Computed values

At the HSE06 hybrid DFT level, a vacancy of Si next to interstitial H in HfSiO4 [I41/amd] (remark: the host may rearrange around v_Si–H_i(0)) shows a (0/3-) level relative to the valence band maximum of 2.68 eV and a (0/3-) level's depth below the conduction band minimum of 4.56 eV.

According to r²SCAN with HSE06 band edges, a V(Ba) center in Ba2HfO4 [I4/mmm] has a 0–0 transition energy for electron capture starting from charge state -1 of 3.79 eV, a relaxation energy for electron capture in charge state -1 of 1.22 eV, a ⟨ħω⟩ (e⁻ capture, initial q = -1) of 44 meV, a lower bound on the HR factor for electron capture at charge -1 of 27.7, a classical barrier for nonradiative electron capture in the -1 charge state of 1.35 eV and an emission peak energy for radiative electron capture in charge state -1 of 2.57 eV.

At the r²SCAN with HSE06 band edges level, a Zn(Ga) center in monoclinic gallium(III) sulfide [Cc] (at (0.16, 0.4, 0.49) on Wyckoff site 4a, growth optimized to form this defect) (remark: further charges may be stable) shows a formation energy with the Fermi level at midgap of 0.29 eV.

According to r²SCAN with HSE06 band edges, a H(i) center in ordered In0.5Al0.5P [P-4m2] (growth conditions most conducive to defect formation) has a formation energy E_f of the defect with charge +1 for a Fermi level at the top of the valence band of 0.82 eV and a formation energy E_f of the defect with charge -1 for a Fermi level at the top of the valence band of 3.34 eV.